Computed values

formula & space group & functional & logarithmic volume derivative of the magnetic moment & K [GPa] \\
\hline
La$_2$CuIn$_3$ & Pmm2 & r2SCAN & -5.18 & 55.8 \\